DFT results

With r2SCAN meta-GGA, we obtain for RhPt3 (I4/mmm) an enthalpy of formation of -0.03 eV atom⁻¹.
With r²SCANh, we obtain for RbCuO2 (Cmcm) an enthalpy of formation of -1.11 eV atom⁻¹.
With r2SCAN meta-GGA, we obtain for NaSc2S3 (C2/m) an enthalpy of formation of -2.04 eV atom⁻¹.
Calculations on CeFe2GeC (Cmcm) with r2SCAN meta-GGA yield an enthalpy of formation of -0.33 eV atom⁻¹.
With r²SCAN+rVV10, we obtain for Hf2Sb3Te (P21/m) an enthalpy of formation of -0.50 eV atom⁻¹.
Calculations on Y3CoO6 (Cmc21) with r2SCAN meta-GGA yield an enthalpy of formation of -3.20 eV atom⁻¹.
Calculations on Sc3Hf3N5 (C2/m) with r2SCAN meta-GGA yield an enthalpy of formation of -1.91 eV atom⁻¹.
Calculations on La3FeO6 (Cmc21) with r²SCAN+U+rVV10 yield an enthalpy of formation of -3.29 eV atom⁻¹.
With r2SCAN meta-GGA, we obtain for Mg3MnTe4 (Pmm2) an enthalpy of formation of -0.94 eV atom⁻¹.
With r²SCAN+rVV10, we obtain for CuAl5Te8 (P-42m) an enthalpy of formation of -0.48 eV atom⁻¹.
With r2SCAN meta-GGA, we obtain for MgPt5P (P4/mmm) an enthalpy of formation of -0.65 eV atom⁻¹.
With r²SCAN+rVV10, we obtain for BiInTa2O8 (P-1) an enthalpy of formation of -2.55 eV atom⁻¹.